Calculated properties

With HSE06+D3(BJ), we obtain for monoclinic SnGeBi4Se8 in Cm, No. 8 a calculated band gap of 0.21 eV.
Calculations on the (110) face of cubic MgIr2In in Fm-3m, No. 225 (d_slab = 4.5 Å) with DFT-r2SCAN yield an avg. NN distance rNN of 2.642 Å, a film thickness (nucleus to nucleus) of 3.190 Å and a minimum nearest-neighbour distance of 2.583 Å.
With DFT-PBEsol, we obtain for a neutral Cs interstitial in monoclinic CsLiHgSe2 in C2/m, No. 12 (pure-element reservoirs, 30-atom supercell) an E_form of 1.54 eV.
Calculations on the (010) face of orthorhombic MgYRh in Pnma, No. 62 (d_slab = 8.1 Å) with TM yield a vacuum work function of 3.44 eV.